Calculated properties

formula  space group  system  functional  remark  result
strontium yttrium oxide  Cmcm, #63  substitutional Mn impurity at the Y site, at the defect's most favorable μ limit  r²SCAN with HSE06 band edges  further charges may be stable  formation energy at the VBM for charge state +4 -1.03 eV; formation energy at the VBM for charge state +2 -1.28 eV; formation energy at the VBM for charge state +1 -0.76 eV; formation energy at the VBM for charge state 0 1.24 eV
SrScAu2  P4/mmm  -  r²SCAN  -  V_zz(Au) -7.70 ×10²¹ V/m²; electric field gradient asymmetry η at the gold nucleus 0.00; size of the Au NMR quadrupolar coupling C_Q 102 MHz; highest nuclear quadrupole resonance frequency of gold 50.9 MHz
BaAu2SnSe4  Ama2  -  r²SCAN+rVV10  -  size of the Au NMR quadrupolar coupling C_Q 396 MHz; highest nuclear quadrupole resonance frequency of gold 212 MHz
BaSiO3  C2/c  holes  HSE06 + spin-orbit coupling  The holes are so heavy that they may hop rather than move in bands, which the calculation assumes  Seebeck coefficient at room temperature and a carrier concentration of 1e+21 cm⁻³ 137 μV K⁻¹